Simulation summary

We ran rVV10 on NbF$_{4}$ [I4/mmm] and found that its atomic volume is 13.4 A^3/atom.

When Ru$_{3}$Co$_{2}$RhAl$_{6}$ [Cmmm] is calculated with r2SCAN, the atomic volume is 12.7 A^3/atom.

We ran PBEsol on KLaZr$_{2}$O$_{6}$ [I-42m] and found that its atomic volume is 13.6 A^3/atom.

When Pt$_{6}$CoAl$_{2}$ [Fmmm] is calculated with r2SCAN, the atomic volume is 14.4 A^3/atom.

When W8Mo [I4/mmm] is calculated with PET-OMat-S (machine-learned potential), the atomic volume is 16.1 A^3/atom.

We ran PBEsol on SrCuCl$_{4}$ [I4/mcm] and found that its atomic volume is 24.1 A^3/atom.

We ran r2SCAN on ScNi$_{2}$Pt$_{3}$ [Cmmm] and found that its atomic volume is 15.4 A^3/atom.

We ran r2SCAN on Co$_{3}$Si$_{2}$ [C2/m] and found that its atomic volume is 11.3 A^3/atom.

We ran HSE06 on LiCa2NTe [C2/m] and found that its atomic volume is 20.3 A^3/atom.

When Si$_{2}$GeO$_{6}$ [C2] is calculated with rigid-ion Morse (force field), the atomic volume is 13.7 A^3/atom.

When TiTa$_{2}$NbC$_{4}$ [P4mm] is calculated with r²SCAN+SOC, the atomic volume is 10.9 A^3/atom.

When SrPtIn [P2$_{1}$3] is calculated with PET-OMat-S (machine-learned potential), the atomic volume is 29.6 A^3/atom.

When YbAgIn2 [Cmcm] is calculated with r²SCAN+SOC, the atomic volume is 23.4 A^3/atom.

We ran PBEsol on CaCo2As2 [P4/nmm] and found that its atomic volume is 15.3 A^3/atom.

We ran PBEsol on YSc$_{4}$AlN$_{6}$ [C2/m] and found that its atomic volume is 11.3 A^3/atom.

When RbK2P (rubidium potassium phosphide) [Fm-3m] is calculated with PBEsol, the atomic volume is 31.2 A^3/atom.